monoclinic GaKH3BP2O10 (C2/c); r2SCAN meta-GGA; elastic stiffness constant C11 117 GPa; elastic stiffness constant C12 32.3 GPa; elastic stiffness constant C13 27.2 GPa; elastic stiffness constant C22 125 GPa; elastic stiffness constant C23 59.4 GPa; elastic stiffness constant C33 160 GPa
orthorhombic ZnRhSc (Cmcm); r2SCAN meta-GGA; elastic stiffness constant C44 47.9 GPa; elastic stiffness constant C55 65.4 GPa; elastic stiffness constant C66 41.5 GPa
tetragonal GaInRh4Sc2 (P4/mmm); r2SCAN meta-GGA; elastic stiffness constant C11 288 GPa; elastic stiffness constant C12 106 GPa; elastic stiffness constant C13 125 GPa; elastic stiffness constant C33 270 GPa; elastic stiffness constant C44 91.6 GPa; elastic stiffness constant C66 79.1 GPa
monoclinic Zn4Pt2La3 (C2/m); r2SCAN meta-GGA; elastic stiffness constant C46 -0.5 GPa